{"compound": "C on O's site with added H near the interface of amorphous Al2O3 on bixbyite In2O3(001)", "system": "2.5 Å into the bixbyite In2O3 from interface 1", "method": "r²SCAN", "remark": "one site in one model; shallow levels aren't counted; the passivant doesn't stay bonded at the defect; includes a wider rearrangement of the stack; its depth differs with its charge", "most stable charge state from the valence-band maximum to the conduction-band minimum of bixbyite In2O3 [e]": 7}